Calculated properties

According to LAK with a full core hole on r2SCAN geometries, an O atom (neighbours Zn at 1.90 Å (which has 4 O), Zn at 2.02 Å (4 O), In at 2.11 Å (6 O), In at 2.20 Å (6 O)) in a-InGaZnO (In:Ga:Zn = 1:1:2) (undefected host, quenched structure no. 7, broadening width 1 eV, energies corrected to reproduce the experimental peak in ZnO) (remark: not checked against measurements; a learned potential made the glass) has a peak cross-section of the O K-edge absorption (1st of 2 peaks) of 0.94 Mb and a peak cross-section of the O K-edge absorption (2nd of 2 peaks) of 1.00 Mb. According to r2SCAN with a full core hole, an O atom (neighbours Zn at 1.94 Å (which has 4 O), Zn at 2.04 Å (4 O), Zn at 2.05 Å (5 O), In at 2.06 Å (5 O)) in amorphous In-Zn-O with In:Zn = 1:5 (undefected host, quenched structure no. 4, broadening width 1 eV, energies corrected to reproduce the experimental peak in ZnO) (remark: not checked against measurements; a learned potential made the glass) has a peak cross-section of the O K-edge absorption (1st of 2 peaks) of 1.06 Mb and a peak cross-section of the O K-edge absorption (2nd of 2 peaks) of 0.68 Mb. According to r2SCAN with half a core hole, an O atom (neighbours Ga at 1.92 Å (which has 4 O), In at 2.11 Å (5 O), In at 2.17 Å (5 O), In at 2.27 Å (6 O)) in a-InGaZnO (In:Ga:Zn = 2:1:1) (undefected host, quenched structure no. 5, broadening width 1 eV, energies corrected to reproduce the experimental peak in ZnO) (remark: not checked against measurements; a learned potential made the glass) has a peak cross-section of the O K-edge absorption (1st of 3 peaks) of 1.14 Mb, a peak cross-section of the O K-edge absorption (2nd of 3 peaks) of 0.78 Mb and a peak cross-section of the O K-edge absorption (3rd of 3 peaks) of 0.42 Mb. According to r2SCAN with half a core hole, an O atom (neighbours Ga at 1.91 Å (which has 4 O), Ga at 1.93 Å (5 O), Ga at 2.24 Å (5 O), Ga at 2.27 Å (5 O); 1.55 Å from the defect) at an O vacancy (charge +2; the missing O was bonded to 3 Ga; nearest metals Ga at 1.7 Å, Ga at 2.0 Å, Ga at 2.8 Å, Ga at 3.3 Å and Ga at 3.3 Å) in amorphous Ga2O3 (1 eV broadening, energy scale calibrated to ZnO's measured peak) (remark: not checked against measurements; a learned potential made the glass; includes a lasting rearrangement of the glass) has a peak cross-section of the O K-edge absorption (1st of 2 peaks) of 1.46 Mb and a peak cross-section of the O K-edge absorption (2nd of 2 peaks) of 1.24 Mb.